Simulation summary

SrNi2As2 (I4/mmm), constrained to the SrCr2As2 lattice / DFT (PBE) / D(E) averaged from about 0.2 eV below to about 0.2 eV above EF 0.883 states/eV per atom
Bi (P4/nmm), at 0.5 GPa / SCAN (remark: doubtful) / D(E) averaged from about 0.2 eV below to about 0.2 eV above EF 0.544 states/eV per atom / Fermi-surface average of vF 14.10 10⁵ m/s